[r2SCAN] CeCuIn in P-62m, (30-31) surface: surface energy per unit area = 1.11 J m⁻²